Calculated properties

- bare monoclinic HfO2(-111), Mg atom (bonded to 3 C, and to 3 O of the surface) of intact adsorbed MgCp2, coverage 0.76 per nm²: r²SCAN+rVV10 (remark: partly dissociated, with a bond stretched by over 18%) length of the shortest magnesium–carbon bond 2.36 angstrom, max. Mg-C bond distance 2.42 angstrom, smallest r(Mg–O) to a substrate atom 1.92 angstrom, maximum Mg–O bond distance to the substrate 2.14 angstrom, height h above the top non-H atom of the adsorbate-free slab 0.8 angstrom